With DFT-PBEsol, we obtain for AgCu3Al2 in P3m1 a volume of 13.6 Å³ per atom.
With DFT (LDA), we obtain for AlB2-type WB2 in P6/mmm a density of states within about 0.2 eV of the Fermi level of 0.452 states/eV per atom and a mean Fermi velocity of 7.336 10⁵ m/s.
Calculations on orthorhombic Mo₅Sn in Cmmm with r2SCAN+D3(BJ) yield a volume of 16.1 Å³ per atom.
With DFT (r2SCAN), we obtain for K2H2Se in C2/c (on the lattice of K2H2Te) a lowest optical phonon at the zone centre (negative if imaginary) of -106.7 cm⁻¹.
With DFT-PBEsol, we obtain for hexagonal Mg₃Sc₃Au₂ in P-62m (remark: without LO-TO splitting) a top optical phonon of 273 cm⁻¹.
Calculations on cubic Ca₃InO in Pm-3m with hybrid DFT (HSE06) yield a volume of 23.3 Å³ per atom.
Calculations on triclinic AuO₂F₆ in P-1 (P = 1 GPa) with HSE06+D3(BJ) yield a net moment of 0.11 μB per atom.
Calculations on TlCl2Br in Cm with SCAN+rVV10 yield a volume of 29.3 Å³ per atom.